Calculated properties

r2SCAN meta-GGA gives an O atom (bonded to 1 In, 1 Ga and 1 Zn; 3.21 Å from the defect) at an O vacancy (charge +2; the missing O was bonded to 3 In and 1 Ga; nearest metals In at 2.4 Å, In at 2.6 Å, Ga at 2.7 Å, In at 3.0 Å and Zn at 3.6 Å) in amorphous InGaZnO4 of low density (4.75 g/cm³) (remark: not checked against measurements; a learned potential made the glass; the structure isn't a minimum in HSE06; includes a lasting rearrangement of the glass; without the cell's charged background, about 0.2 eV higher per unit of positive charge; with the core hole its sign may differ) an initial-state oxygen 1s core-electron binding energy minus its mean value in the film without defects of 0.05 eV and an O 1s BE shift (initial state only, same atom, defective minus pristine) of 0.16 eV.